Calculated properties

1. Pb4C3Ge in P3m1, trigonal: LAK calculated electronic band gap 0.00 eV
2. Cd3Hg2S3Se2 in R3m, rhombohedral, -1% (0001) biaxial strain: DFT-PBE calculated electronic band gap 0.00 eV
3. Hf5Zr5Pt6 in Amm2, orthorhombic, +0.5% (001) biaxial strain: DFT-r2SCAN calculated electronic band gap 0.00 eV
4. MnFePtNi9 in P4mm: DFT-r2SCAN calculated electronic band gap 0.00 eV
5. Sn in I4/mmm: HSEsol calculated electronic band gap 0.00 eV [experimental value: Sn (α, Fd-3m): band gap = 0.0 eV (300 K)]
6. Si3CO8 in C2, monoclinic, +1.5% biaxial strain parallel to (001), zero out-of-plane strain: PBE0@PBE calculated electronic band gap 8.56 eV
7. Zn2InAlO5 in P63/mmc: DFT-PBEsol calculated electronic band gap 1.57 eV
8. MgCdWGeO6 in R3, rhombohedral: revPBE calculated electronic band gap 1.69 eV